[rev-vdW-DF2] α-quartz SiO2(0001) surface with a geminal silanol density of 9.7 nm⁻², ordered monolayer of the silanetriol C11H26O4Si (O-H* + R-Si(OH)3 → O-Si(OH)2R* + H2O, R = 11-hydroxyundecyl), coverage 3.25 molecules nm⁻², 2 per surface cell (remark: this kind of calculation missed its lab check; the silanes aren't cross-linked; includes a rearrangement of the surface): ML thickness (top atom of uncoated substrate to top atom of film, leaving out H) = 11.2 Å